| Formula | Case | Theory | Remark | Result |
|---|---|---|---|---|
| free-standing (110) film of 5 cation layers cut from zinc blende (F-43m) ZnO | indices defined for lattice constants 4.5, 4.5, 4.5 Å, nothing adsorbed | r2SCAN+rVV10 | not checked against measurements | effective CN in cation plane 1, numbered from the surface inward and averaged over both faces 2.9; effective CN in cation plane 2, numbered from the surface inward and averaged over both faces 4.0; effective CN in cation plane 3, numbered from the surface inward and averaged over both faces 4.0 |
| Pca2_1 HfO2 (101) slab in vacuum (12 cation layers) | polar axis [001], adsorbed species: OH⁻ (positive face) and H⁺ (negative face), 1 each per 36 Å² | r2SCAN+rVV10 | not checked against measurements | effective CN in cation plane 1, counted from the surface toward which the polarization points 5.3; effective CN in cation plane 2, counted from the surface toward which the polarization points 6.8; effective CN in cation plane 3, counted from the surface toward which the polarization points 6.8; effective CN in cation plane 4, counted from the surface toward which the polarization points 6.7; effective CN in cation plane 5, counted from the surface toward which the polarization points 6.8; effective CN in cation plane 6, counted from the surface toward which the polarization points 6.8 |
| Pca2_1 ZrO2 (001) slab in vacuum (6 cation layers) | c is the polar axis, NH on O sites at 1 per 27 Å² on each surface, faces assigned from the as-cleaved polarization | r2SCAN+rVV10 | not checked against measurements; the film left that phase as it relaxed, and what it became depends on the search | effective CN in cation plane 1, counted from the surface toward which the polarization points 4.9; effective CN in cation plane 2, counted from the surface toward which the polarization points 6.3; effective CN in cation plane 3, counted from the surface toward which the polarization points 6.5; effective CN in cation plane 4, counted from the surface toward which the polarization points 6.5; effective CN in cation plane 5, counted from the surface toward which the polarization points 6.3; effective CN in cation plane 6, counted from the surface toward which the polarization points 4.9 |
| Pca2_1 Hf0.5Zr0.5O2 (101) slab in vacuum (8 cation layers) | P ∥ c, alternating Hf/Zr planes, 1 × (NH2⁻ on the P+ face, H⁺ on the P− face) adsorbed per 37 Å² | r2SCAN+rVV10 | not checked against measurements | effective CN in cation plane 1, counted from the surface toward which the polarization points 5.3; effective CN in cation plane 2, counted from the surface toward which the polarization points 6.4; effective CN in cation plane 3, counted from the surface toward which the polarization points 6.8; effective CN in cation plane 4, counted from the surface toward which the polarization points 6.7; effective CN in cation plane 5, counted from the surface toward which the polarization points 6.8; effective CN in cation plane 6, counted from the surface toward which the polarization points 6.8 |
| a free-standing (100) film of 3 cation layers cut from rutile (P42/mnm) TiO2 | bare | r2SCAN+rVV10 | not checked against measurements | effective CN in cation plane 1, numbered from the surface inward and averaged over both faces 4.6; effective CN in cation plane 2, numbered from the surface inward and averaged over both faces 6.0 |
| free-standing α-PbO2-type (Pbcn) SnO2(001) slab with 6 cation layers | indices defined for lattice constants 4.7, 5.7, 5.2 Å, nothing adsorbed | r2SCAN+rVV10 | not checked against measurements | effective CN in cation plane 1, numbered from the surface inward and averaged over both faces 4.8; effective CN in cation plane 2, numbered from the surface inward and averaged over both faces 5.9; effective CN in cation plane 3, numbered from the surface inward and averaged over both faces 6.0 |
| freestanding (11-20)-oriented film of wurtzite GaN (P63mc, 3 cation layers thick) | without adsorbed species | r2SCAN+rVV10 | not checked against measurements | effective CN in cation plane 1, numbered from the surface inward and averaged over both faces 2.9; effective CN in cation plane 2, numbered from the surface inward and averaged over both faces 4.0 |
| free-standing (01-11) film of 6 cation layers cut from hexagonal (P-3m1) La2O3 | indices based on a 3.9 × 3.9 × 6.1 Å unit cell, 2×1 supercell, coverage of 3 HCl per 55 Å² on each side | r2SCAN+rVV10 | not checked against measurements; sensitive to the arrangement of H | effective coordination number (ECoN) of cation layer 1 from the higher-vacuum-level surface 6.3; effective coordination number (ECoN) of cation layer 2 from the higher-vacuum-level surface 6.0; effective coordination number (ECoN) of cation layer 3 from the higher-vacuum-level surface 5.9; effective coordination number (ECoN) of cation layer 4 from the higher-vacuum-level surface 5.9; effective coordination number (ECoN) of cation layer 5 from the higher-vacuum-level surface 6.0; effective coordination number (ECoN) of cation layer 6 from the higher-vacuum-level surface 6.3 |
| a free-standing (100) film of 6 cation layers cut from β (C2/m) Ga2O3 | indexed on a 12.2 × 3.0 × 5.8 Å cell, 2×1 cell, with 2 H2O taken up on each face per 35 Å² cell | r2SCAN+rVV10 | not checked against measurements; sensitive to the arrangement of H | effective coordination number (ECoN) of cation layer 1 from the higher-vacuum-level surface 4.7; effective coordination number (ECoN) of cation layer 2 from the higher-vacuum-level surface 4.9; effective coordination number (ECoN) of cation layer 3 from the higher-vacuum-level surface 4.9; effective coordination number (ECoN) of cation layer 4 from the higher-vacuum-level surface 4.9; effective coordination number (ECoN) of cation layer 5 from the higher-vacuum-level surface 4.9; effective coordination number (ECoN) of cation layer 6 from the higher-vacuum-level surface 4.8 |